DFT results

Pd5MnSi (space group P4/mmm) by MS1 -> mean density of states in a window of roughly ±0.2 eV centred on E_F 0.419 states/eV per atom, spin polarisation in the vicinity of the Fermi level 9.43 %, largest atomic spin magnetic moment 4.066 μB
Ti2CoAl5 (space group C2/m) by TM -> mean density of states in a window of roughly ±0.2 eV centred on E_F 0.620 states/eV per atom
Ni2Mo3Ru3 (space group P4mm) by MS0 -> mean density of states in a window of roughly ±0.2 eV centred on E_F 0.682 states/eV per atom
Zn2CuCdO4 (space group P2/m), external pressure of 8 GPa by SOGGA -> mean density of states in a window of roughly ±0.2 eV centred on E_F 0.455 states/eV per atom
Nb8Ti (space group I4/mmm) by PBEsol -> mean density of states in a window of roughly ±0.2 eV centred on E_F 1.546 states/eV per atom
chi-Co3W, -0.8% (10-10) biaxial strain by r²SCAN -> mean density of states in a window of roughly ±0.2 eV centred on E_F 0.605 states/eV per atom, spin polarisation in the vicinity of the Fermi level 20.00 %, largest atomic spin magnetic moment 0.740 μB
PtSnVSe6 (space group P3m1) by LDA -> mean density of states in a window of roughly ±0.2 eV centred on E_F 0.383 states/eV per atom, spin polarisation in the vicinity of the Fermi level 69.73 %, largest atomic spin magnetic moment 1.319 μB
Zn4CuAu (space group C2/m) by r²SCAN -> mean density of states in a window of roughly ±0.2 eV centred on E_F 0.197 states/eV per atom
NiIr8 (space group I4/mmm), +1% (110) biaxial strain by r²SCAN -> mean density of states in a window of roughly ±0.2 eV centred on E_F 1.094 states/eV per atom, energy relative to the unstrained structure 4.957 meV/atom, ⟨σ_∥⟩ (tension positive) 5.659 GPa
NiCo2Ru (space group Cm), external pressure of 16 GPa by r²SCAN -> mean density of states in a window of roughly ±0.2 eV centred on E_F 1.047 states/eV per atom, average Fermi velocity 2.940 10⁵ m/s, spin polarisation in the vicinity of the Fermi level -28.00 %, largest atomic spin magnetic moment 1.817 μB
TaNi2B4 (space group Immm), at 3 GPa by HSE03 -> mean density of states in a window of roughly ±0.2 eV centred on E_F 0.278 states/eV per atom
NiMo2 (space group I4/mcm), -1.6% (001) biaxial strain by r²SCAN -> mean density of states in a window of roughly ±0.2 eV centred on E_F 1.011 states/eV per atom, energy relative to the unstrained structure 10.28 meV/atom, ⟨σ_∥⟩ (tension positive) -7.259 GPa
InAuO2 (space group R-3m) by BLYP -> mean density of states in a window of roughly ±0.2 eV centred on E_F 0.165 states/eV per atom, average Fermi velocity 1.857 10⁵ m/s
InBa3O (space group Pm-3m) by WC -> mean density of states in a window of roughly ±0.2 eV centred on E_F 0.908 states/eV per atom, Voigt–Reuss–Hill shear modulus 18.07 GPa, Young's modulus E in the Hill approximation 46.92 GPa, elastic constant C11 60.40 GPa, elastic constant C12 27.86 GPa, elastic constant C44 19.39 GPa
MoV2Ti (space group Fm-3m) by r²SCAN -> mean density of states in a window of roughly ±0.2 eV centred on E_F 1.725 states/eV per atom, average Fermi velocity 3.644 10⁵ m/s
Mo3WTa (space group Cm), -2.4% (001) biaxial strain by r²SCAN -> mean density of states in a window of roughly ±0.2 eV centred on E_F 0.448 states/eV per atom, energy relative to the unstrained structure 23.41 meV/atom, ⟨σ_∥⟩ (tension positive) -9.723 GPa
orthorhombic tungsten monoboride, +1.2% (001) biaxial strain by r²SCAN -> mean density of states in a window of roughly ±0.2 eV centred on E_F 0.397 states/eV per atom, average Fermi velocity 6.676 10⁵ m/s, energy relative to the unstrained structure 5.872 meV/atom, ⟨σ_∥⟩ (tension positive) 7.095 GPa
Ta5W4Mo (space group P4/mmm), -3% uniaxial strain along [110] by optB88-vdW -> mean density of states in a window of roughly ±0.2 eV centred on E_F 0.641 states/eV per atom
Ni3Sb2 (space group Ibam) by mBEEF -> mean density of states in a window of roughly ±0.2 eV centred on E_F 0.459 states/eV per atom
V2Sc (space group P6/mmm), +2% (0001) biaxial strain by optPBE-vdW -> mean density of states in a window of roughly ±0.2 eV centred on E_F 1.030 states/eV per atom, average Fermi velocity 2.701 10⁵ m/s, ⟨σ_∥⟩ (tension positive) 4.555 GPa
Cr3WTi2 (space group P4/mmm) by PBEsol -> mean density of states in a window of roughly ±0.2 eV centred on E_F 1.248 states/eV per atom, spin polarisation in the vicinity of the Fermi level -13.66 %, Voigt–Reuss–Hill shear modulus 69.86 GPa, Young's modulus E in the Hill approximation 186.3 GPa, elastic constant C11 340.0 GPa, elastic constant C12 132.4 GPa
MoTi2Zr (space group P4/mmm) by r²SCAN -> mean density of states in a window of roughly ±0.2 eV centred on E_F 1.524 states/eV per atom, average Fermi velocity 2.867 10⁵ m/s
Al4Nb2Lu (space group I4/mmm) by OFR2 -> mean density of states in a window of roughly ±0.2 eV centred on E_F 0.466 states/eV per atom
Zr3SSe3Te2 (space group P3m1) by LDA -> mean density of states in a window of roughly ±0.2 eV centred on E_F 0.249 states/eV per atom